Formula, Space group, Case, Theory, Remark, Result
gas-phase dissociation Ru(EtCp)Et → RuEt + EtCp, -, -, PBE0-D3(BJ)//ωB97X-D3(BJ), "not checked against measurements; a species has a lower, rearranged form", bond dissociation energy (BDE) at 0 K 4.08 eV
"SiF3I adsorbate on PtSi(011) with Si termination, indexed with axes b < a < c", -, -, detailed balance with unit sticking on rev-vdW-DF2, this method missed its lab check on binding energies, log10 of the desorption rate constant in s⁻¹ at 200 °C 13.2; log10 of the desorption rate constant in s⁻¹ at 300 °C 13.6; log10 of the desorption rate constant in s⁻¹ at 400 °C 13.9
free-standing (110) film of 5 cation layers cut from zinc blende (F-43m) GaN, -, "hkl relative to a 4.5 Å × 4.5 Å × 4.5 Å cell, unpassivated", r²SCAN+rVV10, not checked against measurements, average bond length of 3-fold coordinated surface N 1.88 Å; mean Bader charge of 3-coordinate nitrogen at the surface -1.52 e
pentatitanium trisilicide (Ti5Si3), P6_3/mcm, V_Ti-V_Si divacancy, PBEsol + transition-state theory with r²SCAN vibrations, the same calculation in r2SCAN missed its lab check on diffusion in compounds, "lg D of the migrating defect in the [001] direction (c axis), D in cm² s⁻¹, 300 °C -11.1"
a-HfO2 with a surface OH coverage of 6.7 per nm², -, "inhibitor layer of bis(dimethylamino)dimethylsilane (bound by SiMe2(NMe2)2 + H* → SiC4H12N* + C2H7N), lateral cell area 1.19 nm², 0.8 molecules per square nanometre", r²SCAN+rVV10, one patch of a glass that a learned potential made; sensitive to the site, "average silicon–oxygen distance for the bonds that attach the adsorbate to the surface 1.62 Å; mean Bader charge summed over the atoms of a molecule's largest adsorbed fragment 0.89 e; inhibitor-induced change in the dipole moment of the cell, relative to the uninhibited surface, positive if its positive end points away from the surface 0.16 e Å"
reaction of adsorbed ScCp2Cl with adsorbed AlH(CH3)2 to give adsorbed ScCp2 and adsorbed AlH(CH3)2Cl on the Al/Sc-terminated (111) surface of Al3Sc, -, -, harmonic transition-state theory on r²SCAN+rVV10//rev-vdW-DF2, "the same calculation in rev-vdW-DF2 missed its lab check on barriers; the path may rise further; only an estimate, as no saddle converged; further bonds break past the saddle", "log10(k_f/s⁻¹) at 200 °C, per site at unit coverages 5.1; log10(k_f/s⁻¹) at 300 °C, per site at unit coverages 6.5; log10(k_f/s⁻¹) at 400 °C, per site at unit coverages 7.4; common logarithm of the rate constant of the back reaction in s⁻¹ per site, at 300 °C and unit coverages 7.8"
perovskite SrTiO3 with 3 Sr replaced by Ba in a supercell of 4 formula units, -, "lowest arrangement found, (001) film at -3% biaxial strain, space group P4mm, pseudocubic axes a ≤ b", DFT (PBEsol), not checked against measurements; for one orientation of the dopants; omits the quantum motion that keeps real SrTiO3 non-polar; includes local shifts around the defects, average polar displacement of Ti along a 0.000 Å; average polar displacement of Ti along b 0.000 Å; mean polar off-centring of titanium along the c axis 0.229 Å
InGaZnO4 in a low-density amorphous state at 5.53 g/cm³, -, "O atom (bonded to 4 Zn; to 5 Zn without the defect; 3.59 Å from the defect) at an O vacancy holding one H (charge +1; as H on metal; the missing O was bonded to 1 In, 2 Ga and 1 Zn; nearest metals Ga at 1.7 Å, In at 2.5 Å, Ga at 2.6 Å, Zn at 2.7 Å and Ga at 3.4 Å)", LAK on r²SCAN geometries, such values missed their lab check; a learned potential made the glass, ¹⁷O quadrupole coupling constant (C_Q) 2.12 MHz
C49 hafnium disilicide, -, -, rev-vdW-DF2, -, ΔE_f -0.55 eV per atom
the gas-phase dissociation GaMe2(CH2SiMe3) → GaMe(CH2SiMe3) + CH3, -, -, B2GP-PLYP-D3(BJ)//ωB97X-D3(BJ), not checked against measurements, bond dissociation energy (BDE) at 0 K 3.19 eV
"CH3NH2 adsorbate on Mo3Si(110), Si-terminated", -, -, RPBE//rev-vdW-DF2, the same calculation in rev-vdW-DF2 missed its lab check on binding energies, adsorption free energy in the harmonic approximation at 200 °C and 10 Pa 0.68 eV; adsorption free energy in the harmonic approximation at 300 °C and 10 Pa 0.94 eV; adsorption free energy in the harmonic approximation at 400 °C and 10 Pa 1.19 eV
clean (0001)-oriented α-Al2O3 slab, -, "ligand transfer O* + SiF4 → O-SiF3* + F*, which hands F to a top Al atom (originally bonded to 3 O), surface area of 1.37 nm² per cell", ωB97M-V//r²SCAN+rVV10, not checked against measurements; the saddle may be that of another motion, activation barrier relative to the adsorbed state 0.42 eV; E_TS relative to the separated reactants -1.84 eV; reverse reaction barrier 1.42 eV
gas-phase reaction MgCl(NiPr2) → MgCl + NiPr2, -, -, r²SCAN-D4//PBE0-D3(BJ), not checked against measurements, "bond dissociation enthalpy, ΔH_298 273.5 kJ mol⁻¹"
clean Cu(111), -, "F atom (bonded to Mo; F-Mo 1.83 Å; one of 2 alike) of intact adsorbed MoF6, at a coverage of 1.14/nm²", r²SCAN ΔSCF on r²SCAN+rVV10 geometries, "not checked against measurements; a charge-transfer final state, so the main line may lie higher", "F 1s BE shift (after adding the work function of the surface without adsorbates, reference: F attached to Mo in MoF6 vapor) -4.83 eV; final-state contribution to the F 1s core-level shift relative to F bonded to Mo in gas-phase MoF6, with the work function of the adsorbate-free surface added -3.33 eV"
amorphous Si3N4, -, "reaction Si-N + H2 → Si-H + H-N of one molecule with one Si-N bond, at one 1.75 Å bond picked as typical, with the attacked Si bonded to 4 N, and the leaving N to 3 Si at angles of 113° and 123° to the bond, in the product", r²SCAN+rVV10, a learned potential made the glass; the attacked bond doesn't fully break, q_Bader(attacked Si) 3.05 e; Bader charge of the leaving nitrogen -2.04 e; AIM charge on the attacking hydrogen atom from the reactant molecule -0.72 e; atoms-in-molecules (AIM) net charge of the transferred hydrogen 0.46 e
the gas-phase dissociation Fe(OAc)2 → Fe(OAc) + OAc, -, -, B2GP-PLYP-D3(BJ)//ωB97X-D3(BJ), not checked against measurements; a ground state's spin is unsure, bond dissociation energy (BDE) at 0 K 4.87 eV